Task: estimate the DFT-PBEsol result for Ba3B2As4 [P2_12_12_1, No. 19] (external pressure of 4 GPa).
Answer: electron effective mass 0.44 m₀

Task: estimate the rev-vdW-DF2 result for In3GaSe4 [P3m1] (+1% biaxial strain in the (0001) plane, other dimensions held).
Answer: average nearest-neighbor distance 2.637 Å, smallest first-neighbour distance of indium 2.643 Å and maximum distance from In to its first-shell neighbors 2.807 Å

Q: What does DFT-PBE give for Mg3Ag4In [R-3m, No. 166]?
A: The computed band gap E_g is 0.0 eV.

Q: What does DFT-PBE give for TiNb2N3 [Immm, No. 71] (uniaxial [001] strain of +2%)?
A: The DOS within ~0.2 eV of E_F is 0.440 states/eV per atom, the strain-induced change in total energy is 4.311 meV atom⁻¹ and the uniaxial tensile stress (negative in compression) is 6.294 GPa.

Task: estimate the DFT-PBE result for W3MoSi8 [C2/m, No. 12] (external pressure of 5 GPa).
Answer: DOS within ~0.4 eV of E_F 0.126 states/eV per atom

Q: What does r2SCAN+D3(BJ) give for SbB7P8 [Pmm2, No. 25]?
A: The computed band gap E_g is 0.0 eV.

Task: estimate the DFT-PBEsol result for a 2D sheet of GeSe.
Answer: computed band gap E_g 0.8 eV

Task: estimate the DFT-HSE06 result for SmOCl [P4/nmm] (+0.8% biaxial strain in the (110) plane).
Answer: magnetic moment per atom 1.7 μB per atom